{"formula": "HfCl4(ads) on clean Re(0001)", "case": "coverage 0.95 per nm², intact", "xc": "vdW-DF2", "shortest bond from adsorbate Hf to surface Re [Å]": 2.84}